First-principles data

[DFT (r2SCAN)] BaSrAu2P2 [Pmm2], 2 + 2 superlattice: mean distance from Ba to its 12 nearest neighbours = 3.380 Å